DFT results

Crystal  Space group  System  Method  Remark  Result
FeMn2B2  P4/mbm, #127  -  MGGAC  -  DOS within ~0.4 eV of E_F 0.479 states/eV per atom; spin polarization near E_F 27.21 %; largest on-site spin moment 2.691 μ_B
chalcopyrite InAgS2  I-42d, #122  Ir incorporated on the Ag sublattice (Ir_Ag), 1/8 substitution  DD-RSH-CAM  doubtful  calculated energy separation between the highest filled and lowest empty states 0.000 eV; total magnetic moment per cell 2 μ_B; largest on-site spin moment 1.207 μ_B
KNa2Au3C6  C2/m  -  DFT (PBEsol)  -  reciprocal of the direction-averaged inverse hole effective mass 0.753 m_e; Voigt–Reuss–Hill shear modulus 21.91 GPa; E_VRH 56.62 GPa; max. Γ phonon freq. (computed cell) 1995 cm⁻¹; mixing energy relative to NaAuC2 and KAuC2 in the P4/mmm structure 15.24 meV atom⁻¹; isotropic Poisson ratio (VRH) 0.292
EuCuOSe  P4/nmm  (100) surface, 7.8 Å film  DFT (PBEsol)  -  avg. NN distance r_NN 2.288 Å; height difference between the highest and lowest nuclei in the film 6.057 Å; shortest interatomic contact 2.170 Å
Zn4SSe2Te  I-4, #82  neutral Se-on-S antisite (Se_S), 32-atom supercell  SCAN+rVV10  -  calculated maximum gap around the Fermi energy 1.669 eV; calculated energy separation between the highest filled and lowest empty states 1.669 eV
LiCdBO3  P-1  (110) surface, 8.8 Å film  SevenNet-0 (machine-learned potential)  -  surface energy σ 0.8 J/m2
FeGe2  -  (100) film, approximately 9 Å thick, with Pb on the outermost Ge sites  DFT (PBEsol)  -  calculated band gap 0.0 eV
Pd9CoFe2  P4/mmm, #123  Zn incorporated on the Co sublattice (Zn_Co), 1/4 substitution  r2SCAN+rVV10  -  substitutional energy -1.5 eV
LiNbO3-type TiZnO3  R3c, #161  Ca incorporated on the Zn sublattice (Ca_Zn), 1/8 substitution  DFT (PBEsol)  -  substitutional energy -3.5 eV
Pb2CdSTe2  P-3m1  (11-20) surface, 13.0 Å film  r2SCAN meta-GGA  doubtful: the cells may differ in a second way, such as a distortion that only some of them made, so their differences needn't come from the stated change  surface energy σ 0.2 J/m2
Al2InIr3  P4/mmm, #123  -  r2SCAN+rVV10  -  calculated band gap 0.0 eV
Sc3VO6  R-3  -  DFT (PBEsol)  -  DOS within ~0.4 eV of E_F 0.380 states/eV per atom; spin polarization near E_F 99.98 %; largest on-site spin moment 1.588 μ_B
Rh4Ir5 (100) surface  I4/mmm, #139  8.1-Å-thick slab  r2SCAN meta-GGA  doubtful  DOS within ~0.2 eV of E_F 1.328 states/eV per atom
Sn4Ag2Ni3Pd3  P2/m, #10  neutral vacancy on the Pd sublattice (V_Pd) (11-fold site), 24-atom supercell  r2SCAN meta-GGA  -  DOS within ~0.4 eV of E_F 0.379 states/eV per atom
HfZnLaAs3  P21/m, #11  neutral As-on-Zn antisite (As_Zn), 24-site supercell, all Δμ = 0 relative to the elemental phases  HSE06 hybrid DFT  doubtful: it includes the strain energy of another functional's geometry  E_f 2.3 eV
In6Ni  P4/mmm, #123  Al incorporated on the In sublattice (Al_In) (site 3 of 3), 1/24 substitution  r2SCAN+SOC  -  DOS within ~0.4 eV of E_F 0.477 states/eV per atom
Ni6Pt3CuCo4  P1, #1  -  HSE06 hybrid DFT  doubtful: it includes the strain energy of another functional's geometry  mixing energy relative to Co2Pt2Ni3 and Co2Cu2Ni3 in the C2/m structure -3.115 meV atom⁻¹
Cu5Au2Pd4  C2/m, #12  -  DFT (PBEsol)  -  atomic volume 14 Å3/atom
In2AuNa3  Fd-3m, #227  neutral interstitial In (In_i), 24-atom supercell  GAM  -  DOS within ~0.4 eV of E_F 0.361 states/eV per atom
RhCoHf2  P4/mmm, #123  -  r2SCAN meta-GGA  -  atomic volume 16 Å3/atom
AlPd5Ta  P4/mmm, #123  neutral He interstitial (He_i), 28-site supercell, all Δμ = 0 relative to the elemental phases  DFT (PBEsol)  -  E_f 2.1 eV
Ba2CuO2F2  I4/mmm  neutral Ba-on-Cu antisite, 35-atom cell  HSE03  -  DOS within ~0.4 eV of E_F 0.067 states/eV per atom
Rb4HfTe4  I-42m  (110) surface, 10.5 Å film  N12  -  calculated band gap 2.1 eV
CdNi4Er  F-43m, #216  Pd incorporated on the Ni sublattice (Pd_Ni), 1/16 substitution  r2SCAN meta-GGA  -  DOS within ~0.4 eV of E_F 0.909 states/eV per atom; spin polarization near E_F -35.72 %; total magnetic moment per cell 14.33 μ_B; largest on-site spin moment 2.852 μ_B